First-principles data

Crystal, Space group, Case, Method, Remark, Result
Al4PAsSb2, Amm2, "Se_P, 1-in-4 replacement", GGA-PBEsol, doubtful, net spin magnetic moment per cell 0.109 μ_B; largest single-site spin moment (m_max) 0.014 μ_B
antiperovskite copper palladium nitride, -, "P_N, 1-in-7 replacement", r²SCAN, -, cell length a 3.892 Å; mean dopant-site bond length (CN = 6) 2.143 Å; relative change in mean atomic volume 3.825 %
NbTa2Ge2, P4/mbm, -, SevenNet-0 (machine-learned potential), -, B0 160 GPa
CuFr2F5, P4/mmm, "V_F^{0} (5-fold site), 32 atoms per supercell", HSE, -, density of electronic states g(E) within roughly 0.4 eV on either side of the Fermi level 0.014 states/eV per atom; net spin magnetic moment per cell 7 μ_B; largest single-site spin moment (m_max) 1.276 μ_B
MgBaS2, Pnma, -, HSE, -, calculated smallest valence-to-conduction band gap at the same k-point 3.381 eV; harmonic mean of the directional hole effective masses 0.738 m0
PtK2Te2, C2/m, "Cl_Te, 1-in-14 replacement", r²SCAN, doubtful: the result may have an error that comes from the set-up or the analysis, mean dopant-site bond length (CN = 2) 2.893 Å
Ni4La2P3, I-4m2, "V_P^{0} (6-fold site), 36 atoms per supercell, pure elements as reference", r2SCAN+SOC, doubtful: it includes the strain energy of another functional's geometry, energy of formation 3.5 eV
Zn3Cd2Se2Te3, Cm, -, HSE, -, separation of the closest pair of atoms 2.478 Å
CrNaCs2F6(110) surface, Fm-3m, t_film = 12.2 Å, HSEsol, -, EA 1.6 eV
InV5BC, Imm2, -, LDA, -, density of electronic states g(E) within roughly 0.4 eV on either side of the Fermi level 0.657 states/eV per atom
rock-salt ZrC, Fm-3m, "Cd substituting for Zr, 25% Cd", LDA, -, density of electronic states g(E) within roughly 0.4 eV on either side of the Fermi level 0.332 states/eV per atom
Al5InP3Sb3, P3m1, "Cd_In, 1-in-4 replacement", r²SCAN, -, substitution energy 0.0 eV
Hf3S4Se2, P31m, "V_S^{0} (site 1 of 2), 27 atoms per supercell, pure elements as reference", rVV10, -, energy of formation 4.0 eV
ZnMg5, P4/mmm, -, HSE12s, -, density of electronic states g(E) within roughly 0.4 eV on either side of the Fermi level 0.353 states/eV per atom
NiCu3, P-6m2, -, GGA-PBEsol, -, cell length a 2.487 Å; c lattice constant 8.238 Å; crystal density 9.381 g cm⁻³; average nearest-neighbor distance 2.487 Å; separation of the closest pair of atoms 2.487 Å
Nb6Ti2Zr(110) surface, C2/m, t_film = 8.3 Å, HSE, -, E_vac − EF 3.7 eV
TiNb2Ru4Al, R-3m, "neutral Ti-on-Nb antisite, 32-atom cell, from the pure elements", HSE, doubtful: it includes the strain energy of another functional's geometry, energy of formation -1.4 eV
TiRb2KCl6, R-3, -, GGA-PBEsol, -, C11 29.08 GPa; C12 16.30 GPa; C13 11.83 GPa; C33 23.48 GPa; C44 3.30 GPa; highest Gamma-point phonon wavenumber of the calculated cell 298.4 cm-1
MnBaCO3F2, P63/m, "Cl_O, 1-in-18 replacement", r²SCAN, -, substitution energy 4.9 eV
In2Cu2Hf3Se8, P-1, "As substituting for Se (site 3 of 4), 1 in 16", HSE, -, calculated largest gap near EF 0.585 eV; calculated highest occupied to lowest unoccupied eigenvalue gap 0.000 eV
Hf2SeTe3, Pm, "sheet, 2 layers", rVV10, -, density of electronic states g(E) within roughly 0.2 eV on either side of the Fermi level 0.190 states/eV per atom
Hf3TiS4Se4, Cm, "sheet, 2 layers", MVS, doubtful, EA 5.7 eV
MgMnCu2S4, I-42m, -, HSE, -, largest single-site spin moment (m_max) 3.720 μ_B
Sn5Ge9, Imm2, "Al_Sn (site 3 of 5), 1-in-10 replacement", r²SCAN, -, cell length a 4.198 Å; length of lattice vector b 4.219 Å; c lattice constant 42.17 Å; mean dopant-site bond length (CN = 4) 2.493 Å; relative change in mean atomic volume -1.548 %